DFT-LDA run on gallium(II) sulfide (GaS), isolated sheet, constrained to the GaSe lattice (remark: doubtful) finished: direction-averaged hole mass m_h (harmonic mean) = 1.816 m₀
vdW-DF-cx run on SnCl4 (P2/c) (remark: doubtful) finished: direction-averaged hole mass m_h (harmonic mean) = 1.568 m₀
rev-vdW-DF2 run on Sn2HfZrO6 (R3m), at 6 GPa finished: direction-averaged hole mass m_h (harmonic mean) = 0.798 m₀
DFT (PBE) run on Al3GaN4 (P3m1), at 4.5 GPa finished: direction-averaged hole mass m_h (harmonic mean) = 0.786 m₀
DFT (PBE) run on LiCdF3 (Pm-3m) (remark: doubtful) finished: direction-averaged hole mass m_h (harmonic mean) = 1.028 m₀
rev-vdW-DF2 run on Ge2SbBiTe5 (P3m1) finished: direction-averaged hole mass m_h (harmonic mean) = 0.064 m₀
DFT (PBE) run on SrPbTi2O6 (I-42m) (remark: doubtful) finished: direction-averaged hole mass m_h (harmonic mean) = 1.208 m₀
SCAN run on TiBrCl (P4/nmm) (remark: doubtful) finished: direction-averaged hole mass m_h (harmonic mean) = 3.415 m₀
r2SCAN meta-GGA run on Al₆Sb₅As (Pm, monoclinic) finished: direction-averaged hole mass m_h (harmonic mean) = 0.211 m₀
r2SCAN+D4 run on magnesium iodide (MgI₂) (P4₂/nmc, tetragonal) (remark: doubtful) finished: direction-averaged hole mass m_h (harmonic mean) = 1.750 m₀
DFT (PBEsol) run on ordered K₀.₅Li₀.₅Ge (Imm2, orthorhombic) finished: direction-averaged hole mass m_h (harmonic mean) = 0.896 m₀
DFT (PBEsol) run on ordered Ba₀.₅Sr₀.₅TiO₃ (Pm, monoclinic), +0.75% [010] uniaxial strain (remark: doubtful: the cells may differ in a second way, such as a distortion that only some of them made, so their differences needn't come from the stated change) finished: direction-averaged hole mass m_h (harmonic mean) = 1.153 m₀, strain energy per atom = 0.616 meV/atom, uniaxial stress (+ tensile, − compressive) = 1.824 GPa
r2SCAN meta-GGA run on PdCs₂I₆ (I4/mmm, tetragonal), (001) in-plane biaxial strain of +1% (remark: doubtful) finished: direction-averaged hole mass m_h (harmonic mean) = 1.055 m₀
GLLB-SC run on ordered Sc₀.₅Al₀.₅N (P3m1, trigonal), uniaxial ε_[112̄0] = -3.6%, ε_⊥ = 0 finished: direction-averaged hole mass m_h (harmonic mean) = 7.165 m₀
vdW-DF-cx run on vacancy-ordered double perovskite cesium tin(IV) chloride, (001) in-plane biaxial strain of -1.2% (remark: doubtful) finished: direction-averaged hole mass m_h (harmonic mean) = 1.573 m₀
r2SCAN meta-GGA run on ScCu2InO4 (C2/m) (remark: doubtful) finished: direction-averaged hole mass m_h (harmonic mean) = 3.559 m₀
SCAN run on Sc₂BeP₂S (P6̄m2, hexagonal) finished: direction-averaged hole mass m_h (harmonic mean) = 0.433 m₀
r2SCAN meta-GGA run on InSc₂N₃ (P3̄m1, trigonal), (101̄0) in-plane biaxial strain of -1% finished: direction-averaged hole mass m_h (harmonic mean) = 0.430 m₀, strain energy per atom = 3.346 meV/atom, avg. in-plane stress (+ = tension) = -4.644 GPa
WC run on Co3InO6 (R3) finished: direction-averaged hole mass m_h (harmonic mean) = 3.889 m₀
PBE+D3(BJ) run on CsCl-type CsBr (Pm-3m) (remark: doubtful) finished: direction-averaged hole mass m_h (harmonic mean) = 1.149 m₀
GLLB-SC run on Ruddlesden-Popper Sr2TiO4 (I4/mmm) finished: direction-averaged hole mass m_h (harmonic mean) = 1.778 m₀
DFT (PBEsol) run on ilmenite CdSnO3 (R-3) (remark: doubtful) finished: direction-averaged hole mass m_h (harmonic mean) = 2.506 m₀
DFT-LDA run on W2Se3Te, sheet finished: direction-averaged hole mass m_h (harmonic mean) = 0.402 m₀
r2SCAN+rVV10 run on LiCsH₄SO₅ (Cm, monoclinic), (001) in-plane biaxial strain of -1.5% finished: direction-averaged hole mass m_h (harmonic mean) = 3.163 m₀